Calculated properties

| Crystal | Symmetry | Case | Functional | Remark | Result | expt. |
|---|---|---|---|---|---|---|
| ordered In0.5Ga0.5Se | R3m | - | PBE+D3(BJ) | - | arithmetic mean of the Voigt and Reuss shear moduli 17.73 GPa; Young's modulus (Voigt–Reuss–Hill average) 44.30 GPa; stiffness matrix element C11 76.81 GPa; stiffness matrix element C12 22.40 GPa; stiffness matrix element C13 12.61 GPa | - |
| TaSn2S5Se | Cm | free-standing 2D crystal, 1-layer slab | r2SCAN+rVV10 | - | calculated bandgap 0.00 eV | - |
| aluminum gallium phosphide (Al2GaP3) | P3m1 | neutral Al-on-P antisite defect (next to 4 Al), 24-atom host supercell, chemical potentials taken from the elemental phases | MACE-MPA-0 (machine-learned potential) | - | defect formation enthalpy ΔH_f 3.05 eV | - |
| vanadium tin molybdenum oxide (V2SnMoO8) | Immm | - | PBEsol | - | formation enthalpy -2.11 eV per atom | - |
| niobium vanadium titanium nitride (Nb2VTiN4) | P-3m1 | neutral vanadium-site vacancy, 32-atom host supercell, chemical potentials taken from the elemental phases | PBEsol | - | defect formation enthalpy ΔH_f 3.06 eV | - |
| tungsten germanide (WGe) | P2_13 | (001) surface, 5.0 Å thin film | r2SCAN | - | mean density of states in a window of roughly ±0.2 eV centred on E_F 0.410 states/eV per atom | - |
| NaCl-type LiI(110) surface | - | 12.8 Å thin film | PBEsol+D3 | - | valence band maximum below the vacuum level 5.50 eV | LiI (Fm-3m): ionisation energy 7.3 eV (photoemission threshold) |
| LaSH(100) surface | P4/nmm | 8.1 Å thin film | r2SCAN+SOC | - | valence band maximum below the vacuum level 4.34 eV | - |
| zirconium copper silicide (ZrCuSi2) | P4/nmm | (100) surface, 5.5 Å thin film | CHGNet 0.3.0 (machine-learned potential) | - | E_surf 1.40 J/m^2 | - |
| hafnium nitride (HfN) | P6_3/mmc | - | PBE | - | mean density of states in a window of roughly ±0.2 eV centred on E_F 0.264 states/eV per atom | - |
| HfSiC2(11-20) surface | R3m | 6.6 Å thin film | PBEsol | - | E_surf 1.72 J/m^2 | - |
| NbRu3 intermetallic | P4/mmm | Cu-for-Ru substitution (site 2 of 2), biaxial ε_∥ = -1.6% on (001), 8.33% Cu | PBEsol | - | lattice parameter a 3.788 Å; c 3.899 Å; mean dopant–neighbour distance over the 12 closest atoms 2.706 Å; relative change in mean atomic volume -0.577 % | - |
| ordered Mg0.5Zn0.5O | P3m1 | neutral Mg-on-Zn antisite defect, 36-atom host supercell, chemical potentials taken from the elemental phases | r2SCAN | doubtful: it includes the strain energy of another functional's geometry | defect formation enthalpy ΔH_f -2.53 eV | - |
| ordered Sn0.5Ge0.5O2(010) surface | Cmmm | 9.8 Å thin film | PBE+D3(BJ) | - | valence band maximum below the vacuum level 7.12 eV | - |
| phenacite-type Ge3N4(0001) surface | - | 7.7 Å thin film | PBE | - | valence band maximum below the vacuum level 5.92 eV | - |
| Al4HfZrC5 | R3m | neutral Al vacancy (site 2 of 4), 33-atom cell | PBE | - | average nearest-neighbor outward relaxation at the defect site 0.038 Å; maximum displacement of a host atom from its unrelaxed position 0.138 Å | - |
| B20 RuSi(001) surface | - | 7.1 Å thin film | PBE | - | work function Φ 4.69 eV | - |
| In3AsSb2 | P-3m1 | - | SevenNet-0 (machine-learned potential) | - | average volume per atom 27.0 Å3/atom | - |
| In6P3As2Sb | P3m1 | - | PBEsol | - | lattice parameter a 4.266 Å; c 21.02 Å | - |
| yttrium scandium nitride (YScN2) | C2/m | - | PBEsol | - | lattice parameter a 10.94 Å; unit cell dimension b 3.303 Å; c 5.738 Å; mass density 5.266 g cm⁻³; ⟨d_NN⟩ 2.283 Å; β (conventional cell) 100.1 degrees | - |
| Si4GeC3 | P-43m | - | PBEsol | - | mixing energy relative to SiGe and SiC in the F-43m structure 389.2 meV atom⁻¹ | - |
| PdNb2S6 | - | sheet | PET-OMat-S (machine-learned potential) | - | formation enthalpy -0.81 eV per atom | - |
| titanium germanide (Ti5Ge3) | P6_3/mcm | neutral Ti-site vacancy (8-fold site), Ge-rich environment, 32 atoms per supercell | PBE | doubtful: it includes the strain energy of another functional's geometry | defect formation enthalpy ΔH_f 0.93 eV | - |
| manganese selenide (MnSe) | R-3m | P-for-Se substitution, 1/14 substitution | PBEsol | - | lattice parameter a 3.726 Å; c 9.021 Å; mean dopant–neighbour distance over the 6 closest atoms 2.382 Å; relative change in mean atomic volume -2.724 % | - |
| RbSb2S4 | P-1 | - | PBE | - | CBM effective mass 0.78 m₀ | - |
| CuPt-ordered GaP0.5As0.5 | - | Si-for-Ga substitution (next to 1 As and 3 P), dopant: Si, 25% | PBEsol | - | lattice parameter a 3.969 Å; c 18.55 Å; mean dopant–neighbour distance over the 4 closest atoms 2.350 Å; relative change in mean atomic volume -1.151 % | - |
| NbMoReS6 | Cm | - | r2SCAN+D3(BJ) | - | lattice parameter a 12.47 Å; unit cell dimension b 3.191 Å; c 9.592 Å; mass density 5.781 g cm⁻³; ⟨d_NN⟩ 2.398 Å; β (conventional cell) 121.3 degrees | - |
| Si-I | - | substitutional P, dopant: P, 6.25% | PBEsol | - | lattice parameter a 5.409 Å; mean dopant–neighbour distance over the 4 closest atoms 2.357 Å; relative change in mean atomic volume -1.425 % | - |
| indium aluminum sulfide (InAlS3) | R3c | Sn-for-In substitution, 1/6 substitution | PBE | doubtful | net spin magnetisation per cell 0.250 Bohr magnetons; largest single-site spin moment (m_max) 0.061 Bohr magnetons | - |
| Pt2SSe2Te(010) surface | Cm | 3.8 Å thin film | PBE | - | E_vac − E_CBM 4.71 eV | - |
| ordered Hf0.25Zr0.75O2 | Pmm2 | Sb-for-Zr substitution (site 1 of 2), 1/6 substitution | PBE | - | net spin magnetisation per cell 0.968 Bohr magnetons; largest single-site spin moment (m_max) 0.229 Bohr magnetons | - |
| ordered In0.5Al0.5N(100) surface | Pna2_1 | 11.5 Å thin film | HSE06@PBE | - | E_vac − E_CBM 4.11 eV | - |